DFT results

crystal; system; method; remark; result
Ge(100)-(2×1) with each dimer carrying OH on one atom and H on the other, OH always on the same side of the row; reaction O-H* + InMe3 → O-InMe2* + CH4 (first ligand exchange), lateral cell area of 1.28 nm²; r2SCAN+rVV10; this method missed its lab check on barriers; "barrier height referenced to the adsorbed state 0.79 eV; apparent activation energy (TS relative to the separated reactants) -0.29 eV; reverse barrier from the adsorbed products 1.65 eV; overall energy barrier including desorption (largest rise from any state to a later one) 0.79 eV"
a-SiO2 (4.1 OH/nm²); "reaction O-H* + O-Ti(C5Me5)(OMe)2* → (O)2Ti(C5Me5)(OMe)* + MeOH (later ligand exchange; following O-H* + Ti(C5Me5)(OMe)3 → O-Ti(C5Me5)(OMe)2* + MeOH; the grafted Ti is bonded to one O of the surface), lateral cell size 1.45 nm²"; HSE06-D3(BJ)//r2SCAN+rVV10 with a ωB97M-V cluster correction; "r2SCAN+rVV10 missed its lab check on barriers; may be largely strain; one patch of a glass that a learned potential made"; "activation energy 1.17 eV; reverse barrier from the adsorbed products 0.25 eV"
α-AlF3(01-12), six-coordinated site; ligand transfer F* + BBr3 → Br* + BFBr2, which hands Br to a top Al atom (originally bonded to 6 F), A = 1.92 nm² per surface cell; r2SCAN+rVV10; this method missed its lab check on barriers; "E(TS) − E(adsorbed state) 0.62 eV; energy of the transition state relative to the isolated reactants -0.52 eV; reverse barrier from the adsorbed products 0.86 eV"
a-Ta2O5 (4.7 OH/nm²); etch step *Ta + *OH + HF(g) + HF(g) → *Ta-F + HF(g) + H2O(g) (HF turning OH into H2O, with a second HF as the proton's relay), at a site with one Ta that starts bonded to O at 1.88, O at 1.89, O at 1.90, O at 1.91 and O at 2.05 Å, 1.27 nm² cell; RPBE//r2SCAN+rVV10; "not checked against measurements; a barrierless path may exist; a higher saddle may lie on the way; a lower path may exist; one patch of a glass that a learned potential made; the surface is metastable, as it has a lower form"; "E_act (adsorbed reactants → TS) 0.54 eV; E(TS) − E(separated reactants) -0.34 eV; reverse barrier from the adsorbed products 0.78 eV; overall energy barrier (largest increase from any state to a subsequent one, including desorption) 0.63 eV"
bare GaAs(110); reaction Ti(NMe2)4 → Ti(NMe2)3* + NMe2* (dissociative adsorption), 1.35 nm² cell; HSE06-D3(BJ)//r2SCAN+rVV10; "r2SCAN+rVV10 missed its lab check on barriers; a higher saddle may lie on the way; the saddle covers only a later part of the step; the saddle may be that of another motion"; "barrier height referenced to the adsorbed state 0.58 eV; apparent activation energy (TS relative to the separated reactants) -1.18 eV; overall energy barrier (largest rise from any state to a later one) 0.58 eV"
Si0.5Ge0.5(100), each dimer Si-OH/Ge-H, with the orientation alternating between the two sides of the row; "reaction O-H* + Si2Cl6 → O-Si(SiCl3)Cl2* + HCl (first ligand exchange; SiCl3 = trichlorosilyl), lateral cell area of 1.22 nm²"; rev-vdW-DF2//r2SCAN+rVV10; "r2SCAN+rVV10 missed its lab check on barriers; one random arrangement of the alloy"; "barrier height referenced to the adsorbed state 0.56 eV; apparent activation energy (TS relative to the separated reactants) 0.06 eV; reverse barrier from the adsorbed products 0.86 eV; overall energy barrier including desorption (largest rise from any state to a later one) 0.56 eV"
slab of Si(100)-(2×1) with one NH2 and one H bonded to every dimer, NH2 lining one side of the row and H the other; etch step (*Si)2(*SiH)Si(NH2) + HCl(g) → (*Si)2SiCl(NH2) + *SiH2 (HCl breaking the Si-Si dimer bond), 1.18 nm² slab model; r2SCAN+rVV10; "this method missed its lab check on barriers; a higher saddle may lie on the way; a proton is already shared or passed in the adsorbed state"; E_act (adsorbed reactants → TS) 1.47 eV
β-phase Si3N4(0001) with surface group densities of 6.0 nm⁻² (NH2) and 6.0 nm⁻² (NH); reaction N-H* + VOCl3 → N-VOCl2* + HCl (first ligand exchange), lateral cell area of 1.50 nm²; HSE06-D3(BJ)//r2SCAN+rVV10 with a ωB97M-V cluster correction; r2SCAN+rVV10 missed its lab check on barriers; "barrier height referenced to the adsorbed state 0.59 eV; apparent activation energy (TS relative to the separated reactants) -0.52 eV; reverse barrier from the adsorbed products 0.46 eV; overall energy barrier including desorption (largest rise from any state to a later one) 0.59 eV"
amorphous-phase Al2O3, θ(F) = 7.2 nm⁻²; ligand transfer F* + Zn(CH3)2 → CH3* + ZnF(CH3), which hands CH3 to a top Al atom (originally bonded to 2 O and 2 F), A = 1.11 nm² per surface cell; HSE06-D3(BJ)//r2SCAN+rVV10; "r2SCAN+rVV10 missed its lab check on barriers; one patch of a glass that a learned potential made; the surface is metastable, as it has a lower form"; "E(TS) − E(adsorbed state) 0.51 eV; energy of the transition state relative to the isolated reactants -0.12 eV; reverse barrier from the adsorbed products 0.94 eV"
diamond(100)-(2×1), with one H on each dimer atom; etch step H2O2(g) → H2O (near the surface, with no covalent bond to it) + O (on a further C and a further H), with the surface's C-H parted (the first reaction of H2O2 near the C-C back bond of (*C)2(*CH)CH), 1.01 nm² cell; rev-vdW-DF2//r2SCAN+rVV10; "r2SCAN+rVV10 missed its lab check on barriers; another bond may react more easily; its electronic state is in doubt"; "E(TS) − E(adsorbed state) 1.32 eV; energy of the transition state relative to the isolated reactants 1.15 eV; barrier height for the reverse reaction 4.12 eV; overall barrier (largest rise from any state to a later one) 1.32 eV"
hydroxylated monoclinic ZrO2(-111), with 4.5 bridging OH per nm²; "reaction O-Zr(NMe2)3* → O-ZrH(NMe2)2* + MeN=CH2 (β-hydride elimination; following O-H* + Zr(NMe2)4 → O-Zr(NMe2)3* + HNMe2; the grafted Zr is bonded to two O of the surface), 1.33 nm² cell"; HSE06-D3(BJ)//r2SCAN+rVV10; not checked against measurements; "activation energy 1.94 eV; reverse barrier from the adsorbed products 0.21 eV; overall energy barrier including desorption (largest rise from any state to a subsequent one) 2.54 eV"
Ta(110) clean surface; "reaction OMe* → H2C=O* + H* (ligand's decomposition on a metal; following MeOH → OMe* + H), lateral cell area of 1.23 nm²"; RPBE//r2SCAN+rVV10; -; "activation energy 0.95 eV; reverse activation barrier E_a(rev) 1.07 eV"
clean (110) surface of AlAs; "reaction SbH3(g) → SbH2* + H* (dissociative adsorption; SbH2 goes to the Al atom and H to the As atom) at two bonded surface atoms (bare Al and bare As), lateral cell size 1.36 nm²"; rev-vdW-DF2//r2SCAN+rVV10; r2SCAN+rVV10 missed its lab check on barriers; "E_act (adsorbed reactants → TS) 0.79 eV; ΔE‡ relative to separated reactants 0.11 eV; reverse activation barrier E_a,r 0.46 eV"